{"formula": "cadmium orthosilicate", "sg": "I4/mmm, no. 139", "case": "on the lattice of Ca2SiO4", "xc": "DFT-PBEsol", "elastic stiffness coefficient c33 [GPa]": 295.3, "elastic stiffness coefficient c44 [GPa]": 68.87, "isotropic Poisson ratio (VRH)": 0.333, "longitudinal wave speed cL in a polycrystal [km s⁻¹]": 6.311, "transverse elastic wave velocity in the polycrystal [km s⁻¹]": 3.160, "Debye temperature ΘD from the average sound velocity [K]": 481.0}
{"formula": "LaRuPb", "sg": "P4/nmm, no. 129", "xc": "DFT-PBEsol", "elastic stiffness coefficient c33 [GPa]": 107.5, "elastic stiffness coefficient c44 [GPa]": 5.77, "isotropic Poisson ratio (VRH)": 0.357}
{"formula": "SrPt2O6", "sg": "P-31m", "xc": "DFT-r2SCAN", "elastic stiffness coefficient c33 [GPa]": 95.97, "elastic stiffness coefficient c44 [GPa]": 36.88, "isotropic Poisson ratio (VRH)": 0.337, "longitudinal wave speed cL in a polycrystal [km s⁻¹]": 4.467, "transverse elastic wave velocity in the polycrystal [km s⁻¹]": 2.213, "Debye temperature ΘD from the average sound velocity [K]": 305.6}
{"formula": "Ag2SrO2", "sg": "P-3m1, no. 164", "xc": "DFT-PBEsol", "elastic stiffness coefficient c33 [GPa]": 118.0, "elastic stiffness coefficient c44 [GPa]": 36.85, "isotropic Poisson ratio (VRH)": 0.365, "longitudinal wave speed cL in a polycrystal [km s⁻¹]": 4.356, "transverse elastic wave velocity in the polycrystal [km s⁻¹]": 2.007, "Debye temperature ΘD from the average sound velocity [K]": 270.4}
{"formula": "InAlPSb", "sg": "P3m1, no. 156", "xc": "DFT-PBEsol", "elastic stiffness coefficient c33 [GPa]": 119.0, "elastic stiffness coefficient c44 [GPa]": 21.55, "isotropic Poisson ratio (VRH)": 0.302, "Vickers hardness predicted by an empirical model [GPa]": 3.870, "longitudinal wave speed cL in a polycrystal [km s⁻¹]": 4.459, "transverse elastic wave velocity in the polycrystal [km s⁻¹]": 2.376}
{"formula": "Sr2RuPt3Si4", "sg": "P-4m2, no. 115", "xc": "DFT-PBEsol", "elastic stiffness coefficient c33 [GPa]": 182.2, "elastic stiffness coefficient c44 [GPa]": 69.16, "isotropic Poisson ratio (VRH)": 0.298, "longitudinal wave speed cL in a polycrystal [km s⁻¹]": 4.854, "transverse elastic wave velocity in the polycrystal [km s⁻¹]": 2.602, "Debye temperature ΘD from the average sound velocity [K]": 332.0}
{"formula": "LiYbAg2P2", "sg": "P-3m1", "xc": "DFT-r2SCAN", "elastic stiffness coefficient c33 [GPa]": 109.0, "elastic stiffness coefficient c44 [GPa]": 28.93, "isotropic Poisson ratio (VRH)": 0.316, "longitudinal wave speed cL in a polycrystal [km s⁻¹]": 4.043, "transverse elastic wave velocity in the polycrystal [km s⁻¹]": 2.096, "Debye temperature ΘD from the average sound velocity [K]": 269.4}
{"formula": "Ba2NiCu3Si2", "sg": "P3m1, no. 156", "xc": "DFT-r2SCAN", "elastic stiffness coefficient c33 [GPa]": 110.1, "elastic stiffness coefficient c44 [GPa]": 11.46, "isotropic Poisson ratio (VRH)": 0.321}
{"formula": "TiWS3Se", "sg": "P3m1", "case": "on the lattice of NbWS3Se", "xc": "rVV10", "elastic stiffness coefficient c33 [GPa]": 47.35, "elastic stiffness coefficient c44 [GPa]": 6.58, "isotropic Poisson ratio (VRH)": 0.282}
{"formula": "TiIr2Al5", "sg": "I4/mmm, no. 139", "xc": "DFT-r2SCAN", "elastic stiffness coefficient c33 [GPa]": 224.2, "elastic stiffness coefficient c44 [GPa]": 101.9, "isotropic Poisson ratio (VRH)": 0.232, "longitudinal wave speed cL in a polycrystal [km s⁻¹]": 5.983, "transverse elastic wave velocity in the polycrystal [km s⁻¹]": 3.536, "Debye temperature ΘD from the average sound velocity [K]": 474.0}
{"formula": "Ti5Pt4Au", "sg": "P4/mmm, no. 123", "xc": "DFT-PBEsol", "elastic stiffness coefficient c33 [GPa]": 332.6, "elastic stiffness coefficient c44 [GPa]": 113.6, "isotropic Poisson ratio (VRH)": 0.319, "longitudinal wave speed cL in a polycrystal [km s⁻¹]": 4.894, "transverse elastic wave velocity in the polycrystal [km s⁻¹]": 2.524, "Debye temperature ΘD from the average sound velocity [K]": 339.6}
{"formula": "Sc4SeS2", "sg": "R-3m, no. 166", "xc": "rVV10", "elastic stiffness coefficient c33 [GPa]": 137.4, "elastic stiffness coefficient c44 [GPa]": 45.21, "isotropic Poisson ratio (VRH)": 0.274}
{"formula": "Zr4TiC4", "sg": "I4/m, no. 87", "xc": "DFT-r2SCAN", "elastic stiffness coefficient c33 [GPa]": 420.8, "elastic stiffness coefficient c44 [GPa]": 124.2, "isotropic Poisson ratio (VRH)": 0.204, "longitudinal wave speed cL in a polycrystal [km s⁻¹]": 7.792, "transverse elastic wave velocity in the polycrystal [km s⁻¹]": 4.751, "Debye temperature ΘD from the average sound velocity [K]": 648.3}
{"formula": "CSe2", "sg": "P42/mnm", "xc": "r2SCAN+D3(BJ)", "elastic stiffness coefficient c33 [GPa]": 7.80, "elastic stiffness coefficient c44 [GPa]": 3.55}
{"formula": "SrMgLiSi2", "sg": "P42/mmc, no. 131", "case": "on the lattice of SrMgZnSi2", "xc": "DFT-PBEsol", "elastic stiffness coefficient c33 [GPa]": 104.4, "elastic stiffness coefficient c44 [GPa]": 55.37, "isotropic Poisson ratio (VRH)": 0.216, "longitudinal wave speed cL in a polycrystal [km s⁻¹]": 6.313, "transverse elastic wave velocity in the polycrystal [km s⁻¹]": 3.797, "Debye temperature ΘD from the average sound velocity [K]": 458.5}
{"formula": "K3NbO4", "sg": "I-42m", "xc": "DFT-PBEsol", "elastic stiffness coefficient c33 [GPa]": 43.93, "elastic stiffness coefficient c44 [GPa]": 14.58, "isotropic Poisson ratio (VRH)": 0.357, "longitudinal wave speed cL in a polycrystal [km s⁻¹]": 4.313, "transverse elastic wave velocity in the polycrystal [km s⁻¹]": 2.036, "Debye temperature ΘD from the average sound velocity [K]": 245.8}
{"formula": "Cu4Si", "sg": "I4/m, no. 87", "xc": "DFT-PBEsol", "elastic stiffness coefficient c33 [GPa]": 209.6, "elastic stiffness coefficient c44 [GPa]": 81.77, "isotropic Poisson ratio (VRH)": 0.351, "longitudinal wave speed cL in a polycrystal [km s⁻¹]": 5.443, "transverse elastic wave velocity in the polycrystal [km s⁻¹]": 2.604, "Debye temperature ΘD from the average sound velocity [K]": 386.7}
{"formula": "Ti2NbCo6Ni3", "sg": "R3m", "xc": "DFT-r2SCAN", "elastic stiffness coefficient c33 [GPa]": 440.4, "elastic stiffness coefficient c44 [GPa]": 105.8, "isotropic Poisson ratio (VRH)": 0.285, "longitudinal wave speed cL in a polycrystal [km s⁻¹]": 6.703, "transverse elastic wave velocity in the polycrystal [km s⁻¹]": 3.674, "Debye temperature ΘD from the average sound velocity [K]": 541.5}
{"formula": "HfW3N2", "sg": "P4mm", "xc": "DFT-HSE06", "elastic stiffness coefficient c33 [GPa]": 566.8, "elastic stiffness coefficient c44 [GPa]": 151.0, "isotropic Poisson ratio (VRH)": 0.269, "longitudinal wave speed cL in a polycrystal [km s⁻¹]": 5.805, "transverse elastic wave velocity in the polycrystal [km s⁻¹]": 3.265, "Debye temperature ΘD from the average sound velocity [K]": 466.4}
{"formula": "NbGeO4", "sg": "I-4, no. 82", "xc": "DFT-r2SCAN", "elastic stiffness coefficient c33 [GPa]": 37.56, "elastic stiffness coefficient c44 [GPa]": 4.86, "isotropic Poisson ratio (VRH)": 0.317, "longitudinal wave speed cL in a polycrystal [km s⁻¹]": 2.554, "transverse elastic wave velocity in the polycrystal [km s⁻¹]": 1.322, "Debye temperature ΘD from the average sound velocity [K]": 158.2}
{"formula": "dicalcium germanate", "sg": "I4/mmm, no. 139", "case": "at 16 GPa", "xc": "DFT-PBEsol", "elastic stiffness coefficient c33 [GPa]": 415.9, "elastic stiffness coefficient c44 [GPa]": 94.86, "isotropic Poisson ratio (VRH)": 0.283, "longitudinal wave speed cL in a polycrystal [km s⁻¹]": 8.716, "transverse elastic wave velocity in the polycrystal [km s⁻¹]": 4.793, "Debye temperature ΘD from the average sound velocity [K]": 722.7}
{"formula": "B2PSb", "sg": "I-42d, no. 122", "case": "on the lattice of B2PAs", "xc": "DFT-PBEsol", "elastic stiffness coefficient c33 [GPa]": 357.6, "elastic stiffness coefficient c44 [GPa]": 171.6, "isotropic Poisson ratio (VRH)": 0.246, "longitudinal wave speed cL in a polycrystal [km s⁻¹]": 8.400, "transverse elastic wave velocity in the polycrystal [km s⁻¹]": 4.872, "Debye temperature ΘD from the average sound velocity [K]": 693.0}
{"formula": "HfSn2S6", "sg": "P-31m, no. 162", "xc": "rev-vdW-DF2", "elastic stiffness coefficient c33 [GPa]": 28.93, "elastic stiffness coefficient c44 [GPa]": 8.81, "isotropic Poisson ratio (VRH)": 0.252}
{"formula": "Nb7Ru", "sg": "I4/mmm", "xc": "DFT-r2SCAN", "elastic stiffness coefficient c33 [GPa]": 296.8, "elastic stiffness coefficient c44 [GPa]": 46.02, "isotropic Poisson ratio (VRH)": 0.358, "longitudinal wave speed cL in a polycrystal [km s⁻¹]": 5.525, "transverse elastic wave velocity in the polycrystal [km s⁻¹]": 2.599, "Debye temperature ΘD from the average sound velocity [K]": 336.7}